harmonic transition-state theory on r2SCAN+rVV10//rev-vdW-DF2 gives the reaction Mo(N(CH3)2)4* → Mo(CH3NCH2)(N(CH3)2)3* + H* on Mo(110) precovered with 3.4 C2H5 per nm² (simulation cell of 1.75 nm² in the surface plane) (remark: the same calculation in rev-vdW-DF2 missed its lab check on clean surfaces' barriers; may be too fast, as any rise to the separated fragments isn't counted) a log10 k_fwd (s⁻¹) at 200 °C of 9.0, a log10 k_fwd (s⁻¹) at 300 °C of 9.7, a log10 k_fwd (s⁻¹) at 400 °C of 10.2 and a common logarithm of the reaction probability per surface collision from the gas phase at 300 °C, layer blocking not included of 0.0.

harmonic transition-state theory on optB88-vdW//rev-vdW-DF2 predicts that *CH3C(C)CHC(C)CH + *O → *CH3C(C)CHC(C)C + *OH on Ru(0001) (remark: the same calculation in rev-vdW-DF2 missed its lab check on barriers) has a log10 k_fwd (s⁻¹ per site, unit coverages) at 200 °C of -4.7, a log10 k_fwd (s⁻¹ per site, unit coverages) at 300 °C of -1.5, a log10 k_fwd (s⁻¹ per site, unit coverages) at 400 °C of 0.7 and a log₁₀(k_−1/s⁻¹), reverse step, per site with θ = 1 for each reacting adsorbate, T = 300 °C of 4.6.